DFT results

r2SCAN meta-GGA predicts that amorphous 34.2Ta$_2$O$_5$–65.8HfO$_2$ (mol%) (remark: a learned potential made the glass) has a static dielectric constant of 19.607.

r2SCAN meta-GGA gives amorphous 41.8Al$_2$O$_3$–45.4TiO$_2$–12.8HfO$_2$ (mol%) (remark: a learned potential made the glass) a static dielectric constant of 12.963.

r2SCAN meta-GGA predicts that amorphous Ge38Te34Se28 (remark: a learned potential made the glass) has a static dielectric constant of 16.883.

r2SCAN meta-GGA predicts that amorphous Hf41Al24Zr24Si11 oxide (remark: a learned potential made the glass) has a static dielectric constant of 15.562.

r2SCAN meta-GGA predicts that amorphous 35.8La$_2$O$_3$–19.2Al$_2$O$_3$–33.3HfO$_2$–11.7Nb$_2$O$_5$ (mol%) (remark: a learned potential made the glass) has a static dielectric constant of 19.872.

r2SCAN meta-GGA predicts that amorphous Si$_{0.7}$Al$_{0.16}$Zr$_{0.14}$ON$_{0.613}$ (remark: a learned potential made the glass) has a static dielectric constant of 8.118.

r2SCAN meta-GGA predicts that amorphous Sn71Ge15Ga14 oxide (remark: a learned potential made the glass) has a static dielectric constant of 15.460.

r2SCAN meta-GGA predicts that amorphous 82.4HfO$_2$–17.6Nb$_2$O$_5$ (mol%) (remark: a learned potential made the glass) has a static dielectric constant of 20.531.

r2SCAN meta-GGA gives amorphous 44.9B$_2$O$_3$–37.7SiO$_2$–17.4ZrO$_2$ (mol%) (remark: a learned potential made the glass) a static dielectric constant of 4.858.

r2SCAN meta-GGA gives amorphous La29Ti26Ta24Si21 oxide (remark: a learned potential made the glass) a static dielectric constant of 18.939.

r2SCAN meta-GGA predicts that amorphous 46La$_2$O$_3$–40.9SiO$_2$–13.1HfO$_2$ (mol%) (remark: a learned potential made the glass) has a static dielectric constant of 17.014.

r2SCAN meta-GGA predicts that amorphous Zn60Mg21Ga11In8 oxide (remark: a learned potential made the glass) has a static dielectric constant of 10.909.